Calculated properties

r2SCAN meta-GGA predicts that the (114) HoPt7Ge2 surface (I4/mmm) has a work function of 4.81 eV.
In the lab, B2O3 (amorphous) shows an optical gap of 7.2 eV. HSE06 hybrid DFT gives B2O3 (Pbca) a computed VBM–CBM gap of 10.46 eV.
DFT (PBEsol) gives Zn2HfTiN4 (Cc) a ΔHf of -0.97 eV/atom.
r2SCAN+rVV10 predicts that ordered SnAs0.25P0.75 (P-3) has a total magnetic moment per atom of 0.00 μ_B/atom.
HSE06 hybrid DFT gives ordered Mg0.5Zn0.5F2 (Cmmm) (temperature: 300) a lattice thermal conductivity along the c axis at 300 K (BTE, HSE06) of 12.83 W m⁻¹ K⁻¹.
HSEsol predicts that Ba3V2S8 (R-3m) has a computed VBM–CBM gap of 2.09 eV.
PBEsol, with the gap widened to HSE06's gives CuAlS2 (Pmc21) (carriers: electrons) an electronic part of the relative permittivity after widening the bandgap to that of HSE06 of 5.6 and a static dielectric constant ε0 with a scissor correction to the HSE06 gap of 7.6.
r2SCAN meta-GGA gives the (101) MgTiNi2Bi2 surface (I-42d) (treated as non-magnetic) a surface energy γ of 1.21 J/m2.
r2SCAN+U gives Ti2WO7 (C2/m) a ΔHf of -2.78 eV/atom.
Boltzmann equation in the hybrid HSE06 gives Ba6HgMn4O15 (R32) (temperature: 300) (remark: without scattering by spins) an average lattice thermal conductivity at 300 K (HSE06) of 1.32 W m⁻¹ K⁻¹, a smallest principal value of the HSE06 BTE lattice thermal conductivity tensor at 300 K of 1.07 W m⁻¹ K⁻¹ and a lattice thermal conductivity anisotropy ratio κ_max/κ_min at 300 K (BTE, HSE06) of 1.67.
DFT (PBEsol) gives Be7B (Fm-3m) a total magnetic moment per atom of 0.00 μ_B/atom.
r2SCAN+rVV10 predicts that ZnAlNOF6 (Imma) has a D_calc of 3.23 g/cc, an energy above the convex hull of competing phases of 44 meV/atom and a cohesive energy of 4.30 eV/atom.